Relaxed structures from a DFT study of interstitial O near the interface of amorphous HfO2 on amorphous InGaZn4O7

They can include metastable forms and reference structures, such as a clean host or a free molecule. Learned potentials proposed many of the starting structures, and made any amorphous part.

A periodic cell (Ga11Hf40In11O158Zn44), relaxed in r2SCAN:
264
Lattice="11 0 0 0 11 0 0 0 26.5684" pbc="T T T"
O 4.364 8.612 0.209
O 10.955 7.098 0.546
O 2.948 6.474 0.68
In 1.437 2.492 0.851
O 6.774 8.905 0.921
O 9.727 9.47 0.85
Zn 0.182 10.752 1.035
Zn 7.365 7.056 1.102
O 6.18 5.517 1.3
Zn 5.92 1.758 1.443
O 1.281 4.457 1.49
Zn 2.842 8.337 1.518
O 5.162 10.954 1.531
O 1.849 9.93 1.576
In 7.993 10.457 1.586
O 10.858 1.52 2.026
Zn 4.435 5.985 1.974
Zn 3.322 0.041 2.181
Zn 10.185 7.9 2.175
O 7.769 1.376 2.347
O 2.614 1.839 2.478
O 5.351 3.237 2.512
Zn 5.538 9.091 2.502
Ga 9.286 2.321 2.71
O 8.88 4.086 2.665
Zn 6.907 4.322 2.685
O 8.442 7.222 2.77
O 4.245 7.759 2.906
Zn 1.475 5.152 3.236
O 3.455 5.386 3.617
O 7.045 9.906 3.574
Zn 0.971 1.818 3.716
In 3.73 3.185 3.733
O 0.118 6.488 3.651
O 10.252 9.154 3.904
O 3.999 10.563 4.025
In 9.044 5.673 4.108
Zn 5.807 0.21 4.365
Zn 8.216 8.652 4.441
O 9.948 1.862 4.485
O 1.716 3.499 4.451
O 7.078 4.865 4.603
Ga 3.617 7.01 4.624
O 2.191 8.331 4.575
Zn 10.13 10.927 4.704
Ga 0.402 7.94 4.763
O 5.049 2.045 5.007
O 1.266 0.275 5.09
Ga 2.736 10.011 5.167
Zn 6.38 3.346 5.474
O 8.277 7.17 5.662
O 5.045 7.357 5.734
Zn 1.049 4.672 5.919
O 10.049 4.942 5.855
Zn 9.568 3.043 6.076
Zn 6.53 6.125 6.089
O 8.902 10.383 6.104
O 2.385 6.079 6.257
O 6.015 10.832 6.372
Ga 1.185 1.338 6.633
O 0.092 7.923 6.571
Zn 4.681 1.291 6.747
O 7.774 2.41 6.725
Zn 5.369 8.975 6.738
Ga 7.694 0.492 6.931
O 0.458 2.98 6.924
O 5.353 4.486 6.868
O 3.295 9.477 6.884
In 9.468 6.562 7.319
O 2.86 1.123 7.386
Zn 10.204 9.557 7.366
Zn 3.719 5.294 7.474
Zn 1.997 7.661 7.541
O 0.108 0.29 7.706
O 7.628 5.521 7.964
O 6.353 8.342 8.345
In 6.587 3.646 8.409
O 5.236 2.009 8.486
Ga 2.666 10.456 8.459
O 7.706 0.268 8.745
Zn 0.644 3.88 8.712
O 10.689 5.565 8.728
O 9.406 8.383 8.749
O 3.496 6.896 8.834
O 1.463 9.083 8.834
O 2.608 4.144 8.871
Zn 3.324 2.356 9.191
Ga 0.238 0.927 9.439
Zn 4.636 8.357 9.445
Zn 5.749 0.54 9.614
In 6.735 6.459 9.598
O 4.199 10.251 9.585
O 2.044 0.777 9.82
O 10.674 2.599 9.809
In 7.713 9.342 9.795
O 5.343 4.893 10.013
In 10.953 8.941 10.311
Zn 8.268 1.355 10.422
O 7.369 3.122 10.397
In 3.287 5.511 10.436
O 10.106 10.878 10.383
Ga 10.28 5.917 10.461
O 8.428 6.125 10.873
O 6.049 7.994 10.853
O 4.073 2.102 11.026
O 0.541 7.106 11.074
O 6.904 10.985 11.09
Zn 5.572 3.358 11.35
O 8.938 8.866 11.498
In 3.325 10.987 11.517
Zn 8.407 4.274 11.634
O 10.409 4.556 11.722
Zn 10.762 2.634 11.768
O 1.581 9.796 11.916
O 2.277 4.596 12.06
O 3.707 6.89 12.087
Zn 2.065 7.958 12.176
Zn 9.411 10.629 12.242
O 9.076 1.603 12.287
Zn 2.737 2.671 12.384
Zn 8.293 7.388 12.548
Ga 5.163 7.949 12.569
O 4.705 9.74 12.577
Zn 6.373 10.78 12.937
O 1.011 1.829 12.963
O 5.134 4.015 13.146
Zn 0.553 5.46 13.067
O 3.701 0.943 13.444
O 6.538 7.025 13.417
O 8.168 4.111 13.555
Zn 3.48 5.133 13.585
Zn 1.043 10.871 13.684
O 6.534 1.617 13.771
O 1.382 7.128 13.779
Ga 8.264 2.28 13.857
O 9.544 6.671 13.881
O 10.204 9.977 13.872
Zn 6.468 5.083 13.979
Zn 10.742 8.13 14.332
O 7.156 9.587 14.276
O 2.941 3.213 14.386
O 10.923 4.28 14.632
Zn 4.07 10.266 14.594
Hf 4.796 2.237 14.662
O 4.51 8.216 14.718
O 2.176 9.726 14.877
Hf 1.127 2.7 14.98
O 9.311 1.53 15.172
Hf 9.274 5.27 15.348
O 3.107 5.766 15.403
Hf 2.572 7.724 15.429
Hf 8.734 10.328 15.363
Hf 6.49 7.846 15.532
O 0.982 0.861 15.589
O 7.254 5.899 15.61
O 4.754 0.692 16.008
O 5.101 3.775 16.003
O 8.458 8.354 16.116
O 8.193 3.762 16.218
O 0.637 7.949 16.165
O 7.524 0.465 16.529
O 10.243 10.01 16.616
O 1.82 3.322 16.807
Hf 1.303 10.293 16.868
O 5.357 6.571 17.013
O 5.858 9.102 17.01
Hf 3.377 4.638 17.079
O 9.812 6.04 17.13
Hf 8.723 2.067 17.209
O 2.892 8.79 17.194
Hf 6.586 4.707 17.362
Hf 10.082 8.05 17.465
Hf 5.836 0.067 17.657
O 1.922 0.719 18.083
O 10.236 3.523 18.055
Hf 4.444 7.917 18.206
O 10.141 1.041 18.294
O 7.224 2.847 18.309
O 2.951 6.22 18.277
Hf 0.885 2.324 18.532
O 4.859 4.249 18.467
O 7.664 5.781 18.72
O 0.3 9.418 18.662
O 8.736 8.677 18.921
O 7.489 0.275 18.997
O 4.727 9.876 18.973
O 5.076 1.484 19.198
O 2.283 3.802 19.238
Hf 9.534 5.105 19.183
O 0.298 6.874 19.345
Hf 9.366 10.61 19.563
O 5.644 7.429 19.834
Hf 4.163 3.231 20.068
Hf 1.847 5.685 20.076
Hf 7.19 1.972 20.293
Hf 7.654 7.725 20.319
O 8.623 3.635 20.363
Hf 1.048 8.761 20.378
O 0.588 2.01 20.539
O 2.786 7.604 20.535
O 2.376 10.311 20.523
Hf 4.338 10.973 20.549
O 8.969 1.111 20.847
O 10.917 4.676 20.758
O 8.981 6.421 20.897
O 5.885 3.409 21.064
O 3.599 5.045 21.135
O 10.868 10.354 21.077
O 3.3 1.668 21.162
O 8.341 9.53 21.306
O 6.15 0.516 21.423
Hf 9.943 2.738 21.614
Hf 4.674 7.433 21.658
Hf 1.559 0.697 21.801
O 4.682 9.472 21.916
O 10.907 8.012 22.089
O 6.691 8.002 22.174
O 1.42 6.006 22.277
Hf 10.236 5.893 22.427
O 7.89 2.558 22.64
O 5.673 5.899 22.66
Hf 6.582 10.078 22.752
Hf 6.593 4.105 22.884
Hf 9.822 9.928 22.872
O 10.86 1.194 22.975
O 1.845 3.42 23.015
O 1.697 9.738 22.979
Hf 3.114 4.834 23.132
O 10.293 3.943 23.256
O 8.276 5.564 23.343
O 3.52 7.242 23.337
Hf 1.487 7.741 23.479
O 4.67 3.497 23.606
O 8.249 10.974 23.576
O 2.363 1.061 23.75
O 8.743 8.371 23.859
Hf 7.078 7.078 24.104
O 5.75 0.599 24.206
Hf 0.703 2.547 24.425
O 10.931 6.716 24.474
O 5.952 8.858 24.513
O 10.82 9.629 24.697
Hf 7.629 1.564 24.783
Hf 4.098 1.907 24.822
O 7.189 3.689 24.836
O 2.474 5.689 24.892
O 9.646 1.869 25.039
Zn 9.152 4.235 24.978
Hf 1.86 10.459 24.962
O 5.571 6.135 25.271
O 2.171 8.447 25.277
Hf 3.894 7.197 25.49
Hf 9.832 8.093 25.644
O 3.68 0.027 25.717
O 2.506 2.893 25.659
O 0.067 4.056 25.719
O 8.213 6.899 25.893
O 0.87 0.872 26.056
Hf 5.534 10.142 26.09
O 8.966 2.472 26.222
Zn 5.965 4.409 26.229
O 7.282 0.245 26.299
O 5.354 2.508 26.268
Hf 1.116 5.63 26.43

A periodic cell (Ga11Hf40In11O158Zn44, charge -1, net moment 1 μB), relaxed in r2SCAN:
264
Lattice="11 0 0 0 11 0 0 0 26.5684" pbc="T T T"
O 4.384 8.567 0.166
O 10.925 7.122 0.536
O 2.928 6.423 0.63
In 1.472 2.507 0.841
O 9.696 9.505 0.837
Zn 0.15 10.777 1.035
Zn 7.284 7.149 1.137
O 6.69 9.005 1.178
O 6.147 5.566 1.292
O 1.871 9.952 1.412
O 5.195 0.047 1.51
Zn 5.841 1.882 1.452
O 1.226 4.468 1.46
Zn 2.814 8.313 1.46
In 7.988 10.611 1.516
O 7.827 1.675 1.895
O 10.849 1.569 1.978
Zn 4.375 5.919 1.988
Zn 3.333 0.053 2.111
Zn 10.166 7.951 2.173
O 2.608 1.829 2.453
Ga 9.292 2.443 2.646
O 5.333 3.335 2.579
O 8.921 4.214 2.602
Zn 6.927 4.392 2.672
Zn 5.405 9.082 2.682
O 8.431 7.233 2.761
O 4.093 7.69 2.881
Zn 1.412 5.132 3.221
O 3.388 5.332 3.619
Zn 0.912 1.739 3.715
O 0.126 6.538 3.653
O 7.717 10.575 3.664
In 3.684 3.151 3.765
O 10.223 9.18 3.888
O 4.066 10.544 3.926
In 9.089 5.697 4.12
Zn 8.124 8.573 4.277
Zn 5.904 0.124 4.427
O 9.849 1.902 4.406
O 1.641 3.465 4.415
O 6.218 8.916 4.518
Zn 9.541 10.958 4.501
O 7.129 4.847 4.602
Ga 3.519 6.957 4.63
O 2.183 8.374 4.596
Ga 0.385 8.023 4.759
O 5.024 2.04 5.014
O 1.43 0.357 5.064
Ga 2.807 10.047 5.135
Zn 6.35 3.349 5.448
O 8.327 7.155 5.656
O 4.92 7.181 5.833
Zn 1.053 4.639 5.905
O 10.079 4.936 5.857
Zn 9.568 3.044 6.049
Zn 6.574 6.115 6.062
O 2.361 6.068 6.224
O 9.008 10.574 6.296
O 6.054 10.927 6.442
Zn 5.579 8.937 6.51
Ga 1.244 1.329 6.615
O 0.127 7.951 6.58
Zn 4.701 1.33 6.781
O 7.779 2.482 6.76
O 0.437 2.934 6.919
O 5.381 4.472 6.865
O 3.317 9.527 6.864
Ga 7.701 0.588 7.021
In 9.51 6.578 7.308
O 2.902 1.204 7.448
Zn 3.78 5.367 7.408
Zn 10.262 9.586 7.358
Zn 2.043 7.702 7.5
O 0.375 0.181 7.777
O 7.662 5.53 7.952
O 6.412 8.368 8.254
In 6.627 3.663 8.406
Ga 2.656 10.485 8.442
O 5.281 2.044 8.528
Zn 0.669 3.878 8.686
O 10.707 5.563 8.723
O 7.724 0.325 8.824
O 3.555 6.893 8.777
O 9.448 8.398 8.751
O 2.621 4.167 8.857
O 1.594 9.016 8.925
Zn 3.353 2.384 9.196
Zn 4.668 8.412 9.265
Ga 0.297 0.932 9.468
In 6.754 6.486 9.549
Zn 5.749 0.556 9.645
O 4.219 10.275 9.572
O 10.703 2.6 9.797
In 7.743 9.366 9.771
O 2.09 0.791 9.883
O 5.371 4.929 10.02
In 10.993 8.939 10.294
O 7.384 3.157 10.421
In 3.307 5.531 10.397
Ga 10.289 5.924 10.448
O 10.159 10.873 10.391
Zn 8.245 1.384 10.473
O 6.067 8.039 10.759
O 8.437 6.146 10.857
O 4.099 2.131 11.043
O 0.536 7.104 11.101
O 6.904 10.99 11.129
Zn 5.582 3.396 11.346
O 8.944 8.881 11.488
In 3.346 10.979 11.511
Zn 8.416 4.307 11.636
O 10.414 4.562 11.713
Zn 10.772 2.643 11.755
O 1.597 9.799 11.945
O 2.294 4.618 12.045
O 3.728 6.895 12.061
Zn 2.091 7.963 12.169
Zn 9.429 10.632 12.228
O 9.095 1.611 12.297
Zn 2.741 2.684 12.358
Ga 5.203 7.952 12.444
Zn 8.314 7.401 12.527
O 4.708 9.716 12.583
O 1.023 1.836 12.952
Zn 0.579 5.47 13.037
Zn 6.361 10.791 12.959
O 5.145 4.033 13.159
O 3.73 0.924 13.45
O 6.536 7.058 13.376
O 8.179 4.125 13.558
Zn 3.482 5.136 13.586
Zn 1.056 10.87 13.674
O 6.545 1.633 13.789
O 1.403 7.131 13.775
Ga 8.273 2.292 13.86
O 9.548 6.683 13.867
O 10.206 9.986 13.873
Zn 6.474 5.114 13.958
Zn 10.756 8.136 14.315
O 7.145 9.604 14.296
O 2.947 3.209 14.36
O 10.932 4.289 14.615
Zn 4.073 10.257 14.598
Hf 4.799 2.245 14.664
O 4.503 8.234 14.789
O 2.174 9.731 14.89
Hf 1.13 2.703 14.96
O 9.321 1.551 15.178
Hf 9.275 5.271 15.319
O 3.106 5.758 15.418
Hf 2.579 7.719 15.431
Hf 8.742 10.339 15.362
Hf 6.49 7.869 15.51
O 0.98 0.869 15.585
O 7.25 5.916 15.583
O 4.761 0.702 16.015
O 5.09 3.771 16.03
O 8.467 8.36 16.096
O 8.188 3.777 16.221
O 0.635 7.958 16.152
O 7.532 0.48 16.531
O 10.238 10.017 16.622
O 1.833 3.319 16.788
Hf 1.3 10.283 16.855
O 5.371 6.568 17.015
O 5.889 9.108 17.022
Hf 3.383 4.641 17.106
O 9.805 6.034 17.103
Hf 8.724 2.084 17.216
O 2.884 8.783 17.207
Hf 6.592 4.729 17.361
Hf 10.081 8.039 17.451
Hf 5.842 0.082 17.657
O 10.244 3.529 18.05
O 1.937 0.702 18.072
Hf 4.467 7.933 18.183
O 10.147 1.045 18.286
O 7.233 2.867 18.322
O 2.958 6.232 18.301
Hf 0.901 2.31 18.498
O 4.879 4.277 18.493
O 0.308 9.393 18.645
O 7.676 5.81 18.724
O 8.726 8.662 18.898
O 7.487 0.293 18.998
O 4.717 9.89 18.957
O 5.075 1.497 19.195
O 2.304 3.802 19.203
Hf 9.556 5.118 19.171
O 0.259 6.833 19.302
Hf 9.35 10.602 19.553
O 5.623 7.434 19.831
Hf 4.176 3.234 20.076
Hf 1.823 5.671 20.07
Hf 7.198 1.991 20.313
Hf 7.648 7.707 20.304
O 8.64 3.638 20.367
Hf 1.056 8.774 20.37
O 0.625 1.994 20.501
O 2.376 10.315 20.549
Hf 4.334 10.976 20.542
O 2.736 7.566 20.607
O 10.934 4.668 20.721
O 8.976 1.121 20.834
O 8.952 6.4 20.941
O 10.87 10.347 21.047
O 5.881 3.415 21.102
O 3.317 1.672 21.176
O 3.549 4.994 21.185
O 8.356 9.503 21.258
O 6.144 0.513 21.412
Hf 10.009 2.743 21.548
Hf 4.668 7.382 21.664
Hf 1.569 0.715 21.837
O 4.664 9.452 21.89
O 10.942 7.984 22.049
O 6.678 8.021 22.171
O 1.379 5.934 22.302
Hf 10.193 5.897 22.473
O 5.756 5.889 22.595
O 7.827 2.534 22.651
Hf 6.523 10.065 22.747
Hf 9.855 9.866 22.824
O 10.825 1.148 22.934
O 1.704 3.234 22.937
Hf 6.52 4.071 22.971
O 1.643 9.709 23
Hf 2.917 4.667 23.129
O 10.274 3.94 23.183
O 3.553 7.258 23.355
O 8.261 5.494 23.472
Hf 1.521 7.7 23.457
O 8.254 10.898 23.502
O 4.599 3.488 23.616
O 2.357 0.981 23.779
O 8.819 8.268 23.765
Hf 7.082 7.096 24.085
O 5.687 0.604 24.189
Hf 0.519 2.455 24.484
O 10.928 6.723 24.467
O 6.004 8.887 24.529
Hf 7.735 1.492 24.636
O 10.768 9.674 24.714
Hf 4.052 1.879 24.834
O 2.415 5.673 24.837
Zn 9.116 4.123 24.883
O 7.162 3.561 24.962
Hf 1.83 10.418 25
O 9.522 2.077 25.088
O 5.575 6.089 25.212
O 2.143 8.399 25.278
Hf 3.889 7.134 25.474
O 2.378 2.912 25.57
Hf 9.823 8.122 25.64
O 10.955 4.1 25.712
O 3.653 0.02 25.77
O 8.111 7.114 25.93
O 0.803 0.877 26.027
Hf 5.51 10.155 26.128
O 7.312 0.208 26.176
Zn 5.904 4.404 26.259
O 5.093 2.609 26.352
Hf 1.055 5.637 26.395

A periodic cell (Ga11Hf40In11O158Zn44, charge -1, net moment 1 μB), relaxed in r2SCAN:
264
Lattice="11 0 0 0 11 0 0 0 26.5684" pbc="T T T"
O 4.532 8.682 0.161
O 3.079 6.571 0.552
O 0.029 7.073 0.557
O 6.675 8.912 0.838
O 9.543 9.271 0.753
In 1.404 2.593 0.905
Zn 7.312 7.055 1.098
O 1.859 9.961 1.149
Zn 10.983 10.674 1.097
O 6.115 5.555 1.262
O 5.129 0 1.448
O 1.713 4.602 1.434
Zn 2.872 8.368 1.383
Zn 5.706 1.89 1.506
In 7.954 10.582 1.682
Zn 4.298 5.803 1.954
Zn 3.255 0.074 2.073
O 10.848 2.666 2.204
Zn 10.124 7.841 2.176
O 9.744 0.341 2.446
O 5.01 3.482 2.398
O 2.515 1.788 2.528
Zn 5.405 9.228 2.572
O 7.313 1.498 2.656
O 8.589 4.043 2.744
Zn 6.701 4.33 2.724
Ga 9.129 2.263 2.837
O 8.368 7.178 2.752
O 4.208 7.773 2.772
Zn 1.366 5.086 3.23
O 7.019 9.85 3.518
Zn 0.786 1.95 3.743
O 3.356 5.466 3.696
O 0.041 6.385 3.698
In 3.583 3.207 3.796
O 10.244 8.98 3.907
O 4.059 10.519 3.887
In 8.917 5.616 4.114
Zn 5.928 0.429 4.178
Zn 8.197 8.598 4.39
Zn 9.988 10.889 4.409
Ga 3.655 7.135 4.476
O 9.845 1.89 4.62
O 1.657 3.535 4.551
O 6.888 4.937 4.627
O 2.177 8.354 4.583
Ga 0.405 7.843 4.79
O 1.288 0.321 5.017
O 4.971 2.104 4.977
Ga 2.752 10.081 5.079
Zn 6.285 3.397 5.518
O 8.186 7.17 5.674
O 4.985 7.442 5.69
O 9.92 4.941 5.897
Zn 0.907 4.667 5.981
O 8.887 10.423 6.005
Zn 9.485 3.045 6.14
Zn 6.427 6.182 6.106
O 6.031 10.905 6.229
O 2.175 6.022 6.468
Ga 1.126 1.34 6.57
O 0.021 7.902 6.583
Zn 4.621 1.241 6.694
Zn 5.368 9.069 6.666
O 7.677 2.451 6.761
O 3.383 9.694 6.801
Ga 7.684 0.519 6.861
O 5.291 4.537 6.932
O 0.363 2.951 6.983
Zn 10.131 9.572 7.248
In 9.399 6.562 7.316
O 2.801 1.232 7.382
Zn 3.623 5.266 7.485
O 0.158 0.218 7.691
Zn 1.81 7.504 7.683
O 7.595 5.514 8.007
O 6.317 8.372 8.298
In 6.547 3.634 8.42
Ga 2.644 10.481 8.394
O 5.202 1.992 8.451
O 7.7 0.262 8.685
Zn 0.613 3.885 8.73
O 10.676 5.596 8.735
O 9.385 8.415 8.713
O 1.525 9.041 8.837
O 2.564 4.129 8.948
O 3.492 6.869 8.886
Zn 3.299 2.338 9.161
Ga 0.231 0.925 9.396
Zn 4.603 8.37 9.377
Zn 5.751 0.527 9.554
In 6.696 6.451 9.61
O 4.185 10.263 9.551
In 7.693 9.342 9.748
O 2.025 0.753 9.81
O 10.628 2.577 9.809
O 5.345 4.867 10.07
In 10.938 8.947 10.242
Zn 8.288 1.339 10.382
O 7.364 3.093 10.402
O 10.103 10.879 10.362
In 3.299 5.484 10.467
Ga 10.261 5.924 10.469
O 6.024 8.002 10.821
O 8.409 6.115 10.885
O 4.053 2.091 11.02
O 6.899 10.987 11.049
O 0.51 7.134 11.072
Zn 5.573 3.311 11.363
O 8.915 8.866 11.469
In 3.334 10.978 11.484
Zn 8.406 4.254 11.619
O 10.412 4.548 11.715
Zn 10.76 2.614 11.76
O 1.594 9.798 11.919
O 2.275 4.588 12.098
O 3.703 6.874 12.124
Zn 2.052 7.952 12.158
Zn 9.414 10.609 12.221
O 9.079 1.581 12.284
Zn 2.739 2.657 12.387
Zn 8.298 7.391 12.533
Ga 5.165 7.943 12.538
O 4.712 9.733 12.569
Zn 6.389 10.771 12.903
O 1.012 1.827 12.968
Zn 0.574 5.435 13.059
O 5.146 3.996 13.164
O 3.719 0.936 13.441
O 6.538 7.028 13.404
O 8.181 4.097 13.553
Zn 3.494 5.124 13.603
Zn 1.056 10.858 13.665
O 6.545 1.601 13.767
Ga 8.275 2.264 13.85
O 1.387 7.115 13.774
O 9.54 6.671 13.874
O 10.209 9.97 13.862
Zn 6.484 5.084 13.96
Zn 10.749 8.122 14.315
O 7.166 9.591 14.268
O 2.955 3.198 14.4
O 10.937 4.274 14.632
Zn 4.08 10.26 14.576
Hf 4.809 2.227 14.663
O 4.519 8.218 14.735
O 2.187 9.721 14.873
Hf 1.136 2.69 14.98
O 9.323 1.532 15.177
Hf 9.282 5.261 15.331
O 3.123 5.754 15.424
Hf 2.584 7.712 15.414
Hf 8.745 10.327 15.357
Hf 6.502 7.846 15.52
O 0.99 0.852 15.588
O 7.262 5.892 15.596
O 4.769 0.686 16.015
O 5.118 3.758 16.03
O 8.467 8.351 16.108
O 8.21 3.762 16.235
O 0.649 7.948 16.152
O 7.538 0.466 16.532
O 10.253 10.003 16.61
O 1.836 3.304 16.811
Hf 1.315 10.276 16.852
O 5.393 6.571 17.017
O 5.878 9.104 17.01
Hf 3.402 4.61 17.094
O 9.824 6.029 17.11
Hf 8.741 2.062 17.221
O 2.901 8.771 17.186
Hf 6.613 4.718 17.373
Hf 10.098 8.036 17.452
Hf 5.85 0.067 17.659
O 1.951 0.689 18.081
O 10.266 3.512 18.07
Hf 4.466 7.922 18.193
O 10.168 1.03 18.293
O 7.258 2.86 18.332
O 2.979 6.205 18.277
Hf 0.919 2.295 18.531
O 4.898 4.258 18.494
O 0.33 9.396 18.646
O 7.704 5.801 18.738
O 8.76 8.671 18.909
O 7.511 0.287 18.999
O 4.724 9.883 18.965
O 5.089 1.487 19.207
O 2.332 3.78 19.227
Hf 9.584 5.103 19.188
O 0.305 6.838 19.308
Hf 9.38 10.602 19.577
O 5.678 7.43 19.805
Hf 4.204 3.218 20.088
Hf 1.874 5.675 20.055
Hf 7.229 1.986 20.31
Hf 7.694 7.689 20.296
O 8.665 3.642 20.39
Hf 1.089 8.769 20.361
O 0.654 1.986 20.539
O 2.811 7.588 20.521
O 2.408 10.306 20.591
Hf 4.367 10.966 20.565
O 10.976 4.665 20.738
O 9.002 1.128 20.838
O 9.023 6.409 20.927
O 5.915 3.4 21.11
O 3.616 5.022 21.145
O 10.899 10.345 21.063
O 3.355 1.657 21.238
O 8.384 9.518 21.291
O 6.19 0.512 21.422
Hf 10.031 2.738 21.586
Hf 4.722 7.382 21.63
Hf 1.59 0.695 21.889
O 4.743 9.444 21.883
O 6.735 7.986 22.146
O 10.986 7.997 22.059
O 1.459 5.982 22.272
Hf 10.279 5.894 22.459
O 5.766 5.874 22.593
O 7.891 2.529 22.676
Hf 6.634 10.044 22.712
Hf 9.937 9.858 22.881
O 10.836 1.173 22.952
O 1.808 3.299 23.018
Hf 6.588 4.071 22.967
Hf 3.027 4.733 23.108
O 1.615 9.763 23.057
O 10.351 3.948 23.217
O 3.592 7.308 23.308
O 8.307 5.482 23.404
Hf 1.564 7.746 23.479
O 4.665 3.499 23.627
O 8.324 10.885 23.577
O 8.85 8.266 23.79
O 2.26 1.013 23.883
Hf 7.148 7.067 24.066
O 5.793 0.589 24.222
O 0.021 6.702 24.443
Hf 0.575 2.477 24.517
O 6.031 8.872 24.494
Hf 7.797 1.523 24.666
Hf 4.021 1.936 24.84
O 2.568 5.708 24.829
O 10.813 9.62 24.78
Zn 9.195 4.172 24.928
O 7.23 3.594 24.965
O 9.575 2.132 25.113
O 5.639 6.09 25.187
Hf 1.814 10.444 25.169
O 2.263 8.434 25.281
Hf 4.026 7.218 25.4
O 3.707 0.05 25.714
O 2.416 2.894 25.652
Hf 9.846 8.035 25.672
O 0.057 4.129 25.776
O 8.188 6.915 25.894
Hf 5.613 10.3 26.005
O 0.738 0.895 26.174
O 5.165 2.567 26.319
Zn 5.951 4.39 26.26
O 7.363 0.401 26.362
Hf 1.224 5.655 26.397
